The (111) surface of Mg2Pt (space group Fddd) was studied in DFT (r2SCAN), where its work function φ equals 3.65 eV.
The (110) surface plane of Au2Ca (space group I4/mmm, No. 139) was studied in r2SCAN+rVV10, where its work function φ equals 3.27 eV.
Within DFT (r2SCAN), the (210) surface plane of GaPt (space group P2_13, No. 198) is found to have a work function φ of 4.85 eV.
Within DFT (r2SCAN), the (211) surface plane of CsCl-type thorium monotelluride is found to have a work function φ of 2.86 eV.
Within DFT (PBE), the (100) surface of CsCl-type RuSi (space group Pm-3m) is found to have a work function φ of 4.59 eV.
Within DFT (r2SCAN), the (10-12) surface of Ti2ZnN (space group P63/mmc) is found to have a work function φ of 3.54 eV.
Within DFT (PBE), the (110) surface of Th3Sn (space group Pm-3m) is found to have a work function φ of 3.45 eV.
Within r2SCAN+rVV10, the (001) surface plane of Ba2Zn (space group I4/mmm, No. 139) is found to have a work function φ of 2.68 eV.
The (20-1) surface plane of Pt5Si2 (space group C2/c, No. 15) was studied in DFT (r2SCAN), where its work function φ equals 5.32 eV.
The (211) surface plane of LiPaRh2 (space group Fm-3m, No. 225) was studied in DFT (r2SCAN), where its work function φ equals 3.32 eV.
The (120) surface plane of OSiYb3 (space group Pnma, No. 62) was studied in r2SCAN+rVV10, where its work function φ equals 2.93 eV.
The (211) surface of BaMo3B3 (space group Pm-3n) was studied in DFT (r2SCAN), where its work function φ equals 3.36 eV.